First-principles data

Q: What does a learned potential, Reuss's bound at 300 K, on a structure that the potential relaxed and DFT didn't give for hexagonal WSi₂ [P6₂22, no. 180]?
A: The Reuss bulk modulus at 300 K by a learned potential is 221.9 GPa.
Experiment gives WSi2 (I4/mmm) a bulk modulus of 222 GPa.

Q: What does phonons at Γ and the response to a field (r²SCAN) give for cubic BaSnO3 [Pm-3m]?
A: The static permittivity, as AMSET was given it is 18.3 and the polar phonon's effective energy is 54 meV.

Q: What does r²SCAN give for Ba₃Ga₂Ge₂ [Immm, no. 71]?
A: The resistivity at 300 K of a square wire 8 nm wide in r2SCAN, with any correction for spin-orbit coupling is 66.1 μΩ cm, the Drude lifetime of the electrons at 300 K is 10.3 fs, the phonon-limited resistivity at 77 K by Ziman's formula in r2SCAN, with any correction for spin-orbit coupling is 21.25 μΩ cm, the plasma energy in r2SCAN is 2.16 eV, the rise of the phonon-limited resistivity with temperature at 300 K in r2SCAN, with any correction for spin-orbit coupling is 0.345 % per K and the ratio of the highest to the lowest resistivity by direction in r2SCAN, with any correction for spin-orbit coupling is 14.73.

Task: estimate the HSE06 result for Li₃In₂AlTe₆ [I4̄2d, no. 122].
Answer: theoretical band gap 2.5 eV

Task: estimate the HSE06 result for Si₄ON₄ [Pmc2₁, no. 26].
Answer: theoretical band gap 4.3 eV

Q: What does rev-vdW-DF2 give for Ca11Bi2O11 [I4/mmm]?
A: The formation energy is -2.9 eV per atom.

Task: estimate the r²SCAN result for Zn₃Ga₉O₁₆ [P4̄m2, no. 115].
Answer: bulk modulus 193 GPa

Task: estimate the r²SCAN+rVV10 result for NiW₂Se₄Cl₂ [P3̄m1, no. 164].
Answer: density 7.39 g/cm³, energy above competing phases 10 meV/atom and cohesive energy 4.68 eV/atom